DFT results

formula	symmetry	case	measured	method	remark	result
In3S4	#220	-	-	r2SCAN meta-GGA	-	formation energy -0.59 eV per atom
MnN2Sc	#12	-	-	r2SCAN meta-GGA	-	volume per atom 10.3 A^3/atom
h-BN	#194	-	density = 2.27 g/cm³ (hexagonal, theoretical density), cohesive energy = 6.6 eV per atom (hexagonal)	r2SCAN+rVV10	-	density 2.33 g/cm³; E_hull (compound itself excluded from the hull) -1229 meV atom⁻¹; atomization energy per atom 6.96 eV per atom
ordered Hg0.5Cd0.5P2	#5	-	-	r2SCAN+rVV10	-	formation energy -0.07 eV per atom
BMoS3	#164	-	-	r2SCAN+rVV10	-	magnetic moment per atom 0.00 μB/atom
BO6Sb3	#176	-	-	HSE06, of the electrons alone, at long wavelengths	-	refractive index anisotropy (Δn) 0.221; refractive index n 1.708
ordered BiBr2.5Cl0.5	#6	(110) facet	-	r2SCAN+rVV10	perhaps lowered by a distortion	surface energy γ 0.25 J m⁻²
F6GaNOZn	#62	(010) facet	-	r2SCAN+rVV10	perhaps lowered by a distortion	surface energy γ 0.70 J m⁻²
Ti3BN	Cmcm	-	-	r2SCAN meta-GGA	-	density 4.84 g/cm³; E_hull (compound itself excluded from the hull) 60 meV atom⁻¹; atomization energy per atom 6.18 eV per atom; electronic density of states at the Fermi level N(EF) 0.64 per eV per atom
ZnMnS2	Pna21	-	-	HSE06 hybrid DFT	without scattering by spins	BTE-calculated a-axis lattice thermal conductivity κL at room temperature at the HSE06 level 21.30 W/m-K; HSE06-BTE κl ∥ b at room temperature 21.67 W/m-K; BTE-predicted c-direction phonon thermal conductivity κph at room temperature in HSE06 21.08 W/m-K; direction-averaged LTC in the isotopically pure limit at room temperature (phonon BTE at the HSE06 level) 22.16 W/m-K; largest eigenvalue of the κl tensor at room temperature (HSE06 + BTE) 21.67 W/m-K
rutile O2Ru	-	-	-	r2SCAN meta-GGA	-	shear modulus μ 109 GPa; E-modulus 288 GPa
Nb2Ru4CdSn	I41/amd	-	-	HSE06 hybrid DFT	-	calculated smallest direct band-gap energy Eg,dir 0.10 eV